First-principles data

MnAuF₉ (No. 147)
functional: r2SCAN+rVV10
remark: the magnetic order is undecided
net magnetic moment μ: 0.0 μB per atom

NiP (Cmcm)
functional: r2SCAN meta-GGA
G: 63 GPa
Young's modulus: 164 GPa

Zr₃₂WAl₁₅C₁₆ (No. 194)
functional: r2SCAN meta-GGA
heat of formation: -0.7 eV per atom

orthorhombic CaHfO3 (Pnma), (001) surface
functional: r2SCAN+rVV10
surface energy γ: 1.6 J/m^2